Computed values

Formula	System	Method	Remark	¹⁷O C_Q [MHz]	EFG asymmetry parameter η
low-density a-InGaZnO4 model with ρ = 5.53 g·cm⁻³	O atom (bonded to 1 In, 1 Ga and 1 Zn; to 1 In, 1 Ga and 2 Zn without the defect; 3.48 Å from the defect) at interstitial H (charge +1; as a hydroxyl; nearest metals Ga at 2.5 Å, In at 2.7 Å, In at 2.7 Å, In at 2.8 Å and Zn at 3.1 Å)	DFT (r2SCAN)	such values missed their lab check; a learned potential made the glass; the sign means little, as η is near 1	3.62	0.93